First-principles data

| Formula | Space group | System | Functional | Remark | Result |
|---|---|---|---|---|---|
| amorphous InGaZnO_x (In/Ga/Zn molar ratio 3/2/1) | - | O atom (of a hydroxyl; neighbours Ga at 1.90 Å (which has 4 O), Zn at 2.00 Å (5 O); H at 1.000 Å; 1.0 Å from the defect) at interstitial H (charge +1; as a hydroxyl; nearest metals Ga at 2.2 Å, Ga at 2.4 Å, Zn at 2.5 Å, In at 3.0 Å and In at 3.0 Å) | DFT-r2SCAN | such values missed their lab check; a learned potential made the glass | oxygen-17 quadrupolar coupling C_Q 5.89 MHz; electric field gradient asymmetry parameter 0.49 |
| gas-phase protolysis Sc(Me-amd)3 + HI → Sc(Me-amd)2I + HMe-amd | - | HMe-amd: N,N'-dimethylacetamidine, Me-amd: N,N'-dimethylacetamidinate | ωB97X-D3(BJ) | - | length of the newly formed Sc–I bond in the first product 2.71 angstrom; MBO(Sc–I) for the new bond in the first product 0.90; q_Hirshfeld(Sc) in product 1 0.49 e; r_H–N (new bond in product 2) 1.00 angstrom; Mayer bond order of the new H-N bond in the second product 0.97 |
| α-cristobalite SiO2(101) in reconstructed form, with surface NH2, after adsorption of 3.7 HF per nm² | - | removal of one surface atom as SiF4(g), 1.63 nm² cell | r2SCAN+rVV10 | not checked against measurements; an upper bound; the surface is metastable, as it has a lower form | lowest-energy removal cost among the sites examined, any ligands taken off the surface 9.62 eV |
| B adatom on Rh(100) | - | - | r2SCAN+rVV10 | this method missed its lab check on barriers; the saddle lies beneath the surface; the program warned about an electronic state | surface migration energy by the hopping mechanism, easiest direction 1.344 eV |
| diamond-cubic Ge | Fd-3m | As on Ge's site next to C on Ge's site, net spin 0 μB at charge +1 and 1 μB at charge 0 | DD-r2SCAN | a lower electronic state was found; the pair isn't bound at some charges; such values missed their lab check | energy released on relaxing charge state +1 from the equilibrium geometry of charge state 0 to its own 0.58 eV |
| CH3C(O)2CHC(CH2)O adsorbed on the Ir(100) surface | - | - | optB88-vdW//rev-vdW-DF2 | the same calculation in rev-vdW-DF2 missed its lab check | formation energy E_f with respect to gaseous CH4, H2O and H2 4.07 eV |
| AlN | P6_3mc | H replacing N at an edge-type threading dislocation with an a-type Burgers vector, Burgers vector 1/3⟨11-20⟩, line along [0001], glide plane (1-100), core structure: 4 ring, one defect per 10.0 Å of line | HSE06 on r2SCAN geometries | not checked against measurements | bulk defect level (0/-1) above E_v 4.75 eV; bulk defect level (-1/-2) above E_v 5.24 eV |
| Nb | Im-3m | Ti-O pair (Ti on Nb's site and interstitial O), 108-site supercell, 2.15 Å apart, sharing 4 host neighbours, O beside 5 Nb | PBEsol on rescaled r2SCAN geometries | not checked against measurements | binding energy E_b (positive values indicate an attractive interaction) 0.221 eV |
| trigonally bonded (sp²) a-BN | - | reaction B-N + HCl → B-Cl + H-N of one molecule with one B-N bond, at one 1.44 Å bond picked as typical, with the attacked B bonded to 3 N, and the leaving N to 3 B at angles of 110° and 119° to the bond | rev-vdW-DF2 on r2SCAN+rVV10 geometries | barely checked against measurements; the glass is a bond-switching model; probably about 0.2 eV too low, to judge by coupled cluster on molecules; the highest of 2 saddles; a higher saddle may lie on the way | barrier height ΔE‡ relative to the infinitely separated molecule and glass 2.03 eV; energy barrier relative to the most stable pre-reaction complex at the bond 1.73 eV |
| 4H-SiC | P63mc | Mg on Si's site next to Si on C's site, on the quasi-cubic site of C and the quasi-cubic site of Si, net spin 0 μB at charge 0 and 1 μB at charge -1 | DD-r2SCAN | - | (−/0) level relative to the valence band maximum 1.54 eV; (−/0) level's depth below the conduction band minimum 1.96 eV |
| layered hexagonal (held flat) AlN with Y on 8.33% of the cation sites | - | clamped to the wurtzite phase's (0001) plane at +1% biaxial strain, one quasi-random Al44Y4N48 cell | r2SCAN+rVV10 | - | Q_Bader(Al), mean 2.52 e; Q_Bader(Y), mean 1.94 e; Q_Bader(N), mean -2.47 e |
| a bilayer of HfSSe (S-Hf-Se from the bottom) on ZrS2 in AbC AbC stacking | - | sites lettered from the bottom, anions in capitals, strained to a common lattice | optB86b-vdW | not checked against measurements | electrostatic potential offset between vacuum plateaus (top minus bottom) 30.7 mV; in-plane rigid-layer mode frequency 18.3 cm^-1; interlayer breathing mode of rigid layers 36.0 cm^-1 |